At the HSE06 on r²SCAN+rVV10 geometries level, the rock-salt phase of AlN containing 2.08 at.% Ca (cation basis) and 2.08 at.% O (anion basis) (stress-free, Al47CaN47O SQS supercell, one configuration) (remark: the same calculation in r2SCAN+rVV10 missed its lab check) shows a ΔE vs. wurtzite (B4) of 302.9 meV per formula unit.